Calculations on Rb2NaTiOF5 in I4mm with r2SCAN yield an enthalpy of formation of -3.31 eV atom⁻¹.